DFT results

Compound  Space group  System  Functional  Remark  Result
ScCl3 (scandium chloride)  No. 59  lattice fixed to that of YCl3  r2SCAN+D3(BJ)  -  median energy of the optical transitions 7.246 eV
GaPtTiLi  No. 216  -  PBEsol  -  median energy of the optical transitions 2.447 eV
ordered GeSe0.5S1.5  No. 26  -  LAK  doubtful: so small a gap may close between the k-points  median energy of the optical transitions 3.889 eV
Pb2CaO5  No. 2  -  PBEsol  -  median energy of the optical transitions 4.255 eV
SnTl2H5F  No. 107  -  HSE06+BSE  -  median energy of the optical transitions 5.102 eV
Cu2MgSiTe3S  No. 7  -  TASK  -  median energy of the optical transitions 5.524 eV
HfSn3S3Se5  No. 156  -  LDA  -  median energy of the optical transitions 3.860 eV
Ga2SeSTe  No. 9  -  LDA  -  median energy of the optical transitions 4.609 eV
ordered MgPbSTe0.5Se0.5  No. 6  -  PBEsol  -  median energy of the optical transitions 3.912 eV
AgLaBaSe3  No. 11  -  PBEsol  -  median energy of the optical transitions 4.764 eV
Pb3MgS3Se  No. 160  (0001) biaxial strain, ε∥ = +4.5%, ε⊥ = 0  TASK  -  median energy of the optical transitions 4.388 eV
ordered Sn0.375Ge0.625Te  No. 8  -  PBEsol  -  median energy of the optical transitions 1.343 eV
NaGaPH  P63mc  -  HSE06+BSE  -  median energy of the optical transitions 4.378 eV
MoZnN2  No. 186  -  r2SCAN  -  median energy of the optical transitions 4.318 eV
CaBaNH  No. 186  -  HSE06+BSE  -  median energy of the optical transitions 4.428 eV
ilmenite-type calcium stannate  -  -  r2SCAN  -  median energy of the optical transitions 9.596 eV
GaKFr2Cl6  No. 225  -  PBEsol  -  median energy of the optical transitions 9.321 eV; Poisson's ratio (Hill average) 0.295; longitudinal speed of sound in a polycrystal 2.816 km/s; transverse speed of sound in a polycrystal 1.517 km/s; elastic Debye temperature 161.5 K
AgBC4N4 (silver tetracyanoborate)  No. 215  -  r2SCAN+rVV10  -  median energy of the optical transitions 8.268 eV
SnTe (tin(II) telluride)  No. 62  -  LDA  -  median energy of the optical transitions 2.012 eV
RhAuO2  No. 166  shear strain of +5.4% between the [1-100] and [0001] directions  SCAN0  -  median energy of the optical transitions 6.046 eV
AlBiTe  Pnma  -  PBEsol+D3  -  median energy of the optical transitions 3.106 eV
AuCl3 (gold(III) chloride)  No. 14  -  mBJ  -  median energy of the optical transitions 4.923 eV
VY2AsO8  No. 82  -  TASK  -  median energy of the optical transitions 9.242 eV
MgIn2S4 (magnesium indium sulfide)  No. 97  P = 4 GPa  r2SCAN  -  median energy of the optical transitions 5.608 eV
ordered Sn0.25Ge0.5Si0.25Se2  No. 81  -  PBEsol  -  median energy of the optical transitions 4.403 eV
MgTe (magnesium telluride)  No. 136  uniaxial ε_[100] = +1%, ε⊥ = 0  PBEsol  -  median energy of the optical transitions 4.883 eV; energy relative to the unstrained cell 0.339 meV/atom; uniaxial stress, positive in tension 0.344 GPa
Pb3S4  No. 55  -  r2SCAN  -  median energy of the optical transitions 3.659 eV
ordered ZrAuAl0.25Ga0.75  No. 215  +2% [001] uniaxial strain  PBEsol  -  median energy of the optical transitions 2.377 eV; energy relative to the unstrained cell 2.600 meV/atom; uniaxial stress, positive in tension 2.086 GPa
Bi2Ca2O7  No. 12  -  r2SCAN  -  median energy of the optical transitions 5.876 eV
NiCoVSi3  No. 160  uniaxial ε_[1-100] = +2.25%, ε⊥ = 0  r2SCAN  -  median energy of the optical transitions 2.529 eV; energy relative to the unstrained cell 6.810 meV/atom; uniaxial stress, positive in tension 7.359 GPa
Au2GaAsSe4  I-4  -  AM05  -  median energy of the optical transitions 1.903 eV
SnK2SeTe  No. 11  -  MS2  -  median energy of the optical transitions 3.173 eV